First-principles data

Task: estimate the PBEsol+D3 result for GeSiO4 (P21).
Answer: calculated smallest direct gap 4.159 eV

Q: What does HSEsol give for TiO₂-II(100) surface (Pbcn) (film thickness 6.8 Å)?
A: The calculated smallest direct gap is 4.062 eV.
Experiment gives bulk TiO2 (anatase, I41/amd) a smallest direct gap of 3.5 eV.

Q: What does DFT-PBEsol give for monoclinic CdPbO₂(010) surface (P2₁/m) (film thickness 6.0 Å)?
A: The calculated smallest direct gap is 2.122 eV.

Q: What does HSE06@PBE give for a 2D form of monoclinic HfSSe (P2₁/m) (1-layer)?
A: The calculated smallest direct gap is 1.642 eV.